DFT results

AlPd5P (111) (space group No. 123)
functional: r²SCAN
surface energy per unit area: 1.63 J m⁻²

Hf4ON (space group P21/c), (21-1) surface
functional: r²SCAN
surface energy per unit area: 2.18 J m⁻²

Mo2Nb6Hf (101) (space group No. 12)
functional: r²SCAN
surface energy per unit area: 2.46 J m⁻²

InPtMg (100) (space group No. 62)
functional: r2SCAN+rVV10
surface energy per unit area: 1.15 J m⁻²